Task: estimate the PBEsol+U result for arsenopyrite-type FeAsSe.
Answer: volume per atom 15.3 A^3/atom